First-principles data

At the r²SCAN+rVV10 level, a 4-atom Mn cluster on bare C54-TiSi2(001) (most stable flat-lying geometry) (remark: its magnetic state differs between methods; the thin slab distorts; the surface is metastable, as it has a lower form) shows a minimum Mn-Mn interatomic distance in the cluster of 2.68 Å, a shortest distance to a surface Si atom of 2.40 Å, a q_B(cluster) of 0.44 e, a sum of the Hirshfeld spin moments of the cluster atoms of 16.1 μB and an E_adh (vs. isolated cluster at its as-adsorbed geometry, positive if bound) of 8.67 eV.
At the r²SCAN+rVV10 level, 2-atom Mn cluster on a free-standing MoS2 monolayer with 1/16 of the top-layer S atoms removed (minimum-energy piled-up or vertical arrangement) (remark: the heaped form may be barely stable, or a saddle; its magnetic state differs between methods) shows a minimum Mn-Mn interatomic distance in the cluster of 2.85 Å, a shortest distance to a surface S atom of 2.50 Å, a q_B(cluster) of 0.89 e, a sum of the Hirshfeld spin moments of the cluster atoms of 10.4 μB and an E_adh (vs. isolated cluster at its as-adsorbed geometry, positive if bound) of 2.17 eV.